{"formula": "Ga4SbPBi2", "sg": "I-4, no. 82", "xc": "r²SCAN", "softest optical mode frequency at q = 0 (negative if unstable) [cm-1]": 48.58}